- single Ar atom on a pristine freestanding 1H-WSe2 monolayer: transition-state theory on HSE06-D3(BJ) on r2SCAN+rVV10 geometries (remark: not checked against measurements; bonds of the sheet break open; new bonds form within the sheet; assumes that the spin changes freely; rough, by a factor of ten or more; no tunnelling) log10 k (through-sheet barrier-crossing rate k in s⁻¹ per opening, from gas at 1 bar, 25 °C) -160.9, log10 k (through-sheet barrier-crossing rate k in s⁻¹ per opening, from gas at 1 bar, 400 °C) -68.0
- one Br atom on free-standing graphene with a single C vacancy whose 3 rim atoms are replaced by N: transition-state theory on RPBE-D3(0) on r2SCAN+rVV10 geometries (remark: not checked against measurements; bonds of the sheet break open; the atom probably desorbs more easily than it passes; rough, by a factor of ten or more; no tunnelling) decadic logarithm of the rate coefficient in s⁻¹ for surmounting the through-sheet barrier from the landing site at 25 °C -94.3, decadic logarithm of the rate coefficient in s⁻¹ for surmounting the through-sheet barrier from the landing site at 400 °C -35.4
- one F atom on free-standing monolayer 1H-MoS2 with two S vacancies, one in each face and as close as they can be: transition-state theory on rev-vdW-DF2 on r2SCAN+rVV10 geometries (remark: not checked against measurements; bonds of the sheet break open; only between two bound sites, not for getting free; leaving the opening costs more; rough, by a factor of ten or more; no tunnelling) decadic logarithm of the rate coefficient in s⁻¹ for surmounting the through-sheet barrier from the landing site at 25 °C -27.7, decadic logarithm of the rate coefficient in s⁻¹ for surmounting the through-sheet barrier from the landing site at 400 °C -5.1
- isolated F atom on free-standing graphene containing a 21.8° tilt GB composed of five- and seven-membered rings: transition-state theory on HSE06-D3(BJ) on r2SCAN+rVV10 geometries (remark: not checked against measurements; bonds of the sheet break open; the atom probably desorbs more easily than it passes; rough, by a factor of ten or more; no tunnelling) decadic logarithm of the rate coefficient in s⁻¹ for surmounting the through-sheet barrier from the landing site at 25 °C -77.4, decadic logarithm of the rate coefficient in s⁻¹ for surmounting the through-sheet barrier from the landing site at 400 °C -27.4
- one Ne atom on free-standing graphene with a four-atom hole (one C and its three neighbours): transition-state theory on r2SCAN+rVV10 (remark: not checked against measurements; rough, by a factor of ten or more; no tunnelling) log10 k (through-sheet barrier-crossing rate k in s⁻¹ per opening, from gas at 1 bar, 25 °C) -18.0, log10 of the frequency factor in s⁻¹ for passage through a single pore from the gas at 1 bar, 25 °C 5.5, log10 k (through-sheet barrier-crossing rate k in s⁻¹ per opening, from gas at 1 bar, 400 °C) -4.6, log10 of the frequency factor in s⁻¹ for passage through a single pore from the gas at 1 bar, 400 °C 5.8